Calculated properties

WC run on Na₂MnCoAs₂ (P-4m2, no. 115) (remark: doubtful: it includes the strain energy of another functional's geometry) finished: enthalpy of formation = -0.32 eV per atom
vdW-DF-C09 run on Pb₃SeO₆ (Cmcm, no. 63) (remark: doubtful: it includes the strain energy of another functional's geometry) finished: enthalpy of formation = -0.89 eV per atom
r²SCAN run on CdSnGe₂O₇ (C2, no. 5) finished: enthalpy of formation = -1.77 eV per atom
PET-OMAD-S (machine-learned potential) run on Li₂IrGa (F-43m, no. 216) finished: enthalpy of formation = -0.39 eV per atom
SevenNet-l3i5 (machine-learned potential) run on HfTaTi₂O₈ (P-4m2, no. 115) finished: enthalpy of formation = -2.95 eV per atom
r2SCAN+D3(BJ) run on Ga₃P₂As (P-3m1, no. 164) (remark: doubtful: it includes the strain energy of another functional's geometry) finished: enthalpy of formation = -0.07 eV per atom
RPBE run on La₃BiAl₂O₉ (P4/mmm, no. 123) (remark: doubtful: it includes the strain energy of another functional's geometry) finished: enthalpy of formation = -2.42 eV per atom
BLYP run on HfWTa₂Si₄ (Pm, no. 6) (remark: doubtful: it includes the strain energy of another functional's geometry) finished: enthalpy of formation = -0.08 eV per atom
SevenNet-l3i5 (machine-learned potential) run on CaMnSe₃ (I4/m, no. 87) (remark: not the ground state; doubtful: it relaxed to a cell whose proportions differ from the given one's by over 8%) finished: enthalpy of formation = -0.89 eV per atom
SevenNet-0 (machine-learned potential) run on ScCl3, sheet finished: enthalpy of formation = -2.25 eV per atom
PET-OMat-S (machine-learned potential) run on tin nitride (P31c, no. 159) finished: enthalpy of formation = 0.25 eV per atom
revPBE run on Cd5SSe2Te2 (R3m) finished: enthalpy of formation = -0.52 eV per atom
PET-OMat-S (machine-learned potential) run on Bi₃As (Cm, no. 8) finished: enthalpy of formation = 0.02 eV per atom
r²SCAN run on PbSiGe₂ (Pmm2, no. 25) (remark: doubtful: it includes the strain energy of another functional's geometry) finished: enthalpy of formation = 0.21 eV per atom
MACE-MPA-0 (machine-learned potential) run on MgCdZnO₃ (P3m1, no. 156) finished: enthalpy of formation = -1.79 eV per atom
LAK run on Ge₂SiC (Cm, no. 8) (remark: doubtful: it includes the strain energy of another functional's geometry) finished: enthalpy of formation = 0.51 eV per atom
PBE run on Pb₃ZrTi₂O₉ (Pm, no. 6) finished: enthalpy of formation = -2.38 eV per atom
PBE run on Pb₃ZrF₁₀ (Pmmm, no. 47) finished: enthalpy of formation = -2.78 eV per atom
PBE+D3 run on HgBiO₂ (P6₃/mmc, no. 194) (remark: doubtful: it includes the strain energy of another functional's geometry) finished: enthalpy of formation = -0.68 eV per atom
PET-OMAD-S (machine-learned potential) run on InGa₆Sb₇ (R3m, no. 160) finished: enthalpy of formation = -0.11 eV per atom
PBE run on PtTe (R-3m) (remark: doubtful: it includes the strain energy of another functional's geometry) finished: enthalpy of formation = -0.33 eV per atom
PET-MAD-S 1.6+D3(BJ) (machine-learned potential) run on AuBiCl₄ (Cmmm, no. 65) finished: enthalpy of formation = -0.76 eV per atom
PBEsol run on Mo2TiN3 (P-6m2) finished: enthalpy of formation = -0.98 eV per atom
LDA run on Ti4Se3Te5 (Pm) (remark: doubtful: it includes the strain energy of another functional's geometry) finished: enthalpy of formation = -0.86 eV per atom